DFT results

According to optB88-vdW//rev-vdW-DF2, the reaction MoH2(Cp)* → MoH(Cp)* + H* on Mo(321) (remark: the same calculation in rev-vdW-DF2 missed its lab check; the barrier may be far too high, as the path may not begin at the reactant's lowest pose) has a forward activation barrier from the adsorbed reactant of 0.24 eV.
According to RPBE//rev-vdW-DF2, the reaction H2* → 2 H* on Al-terminated RuAl(100) precovered with 1.9 tmm per nm² (1.07 nm² cell, tmm: trimethylenemethane) has a forward activation barrier from the adsorbed reactant of 0.92 eV, a reverse reaction barrier with respect to separately adsorbed products of 1.18 eV, an E_TS relative to the gas-phase reactant of 0.94 eV and a transition-state energy relative to that on the clean surface, both referenced to the gas phase of -0.05 eV.